We ran r²SCAN on F on C's site next to a vacancy of C in 4H-SiC (space group P63mc) (4H polytype, charge +2, C1 symmetry) and found that its ⟨d(F–Si)⟩ (defect F, 2 neighbors, 96-site cell, 1 k-point) is 1.908 angstrom and its total magnetic moment (spin contribution) is 1 μ_B.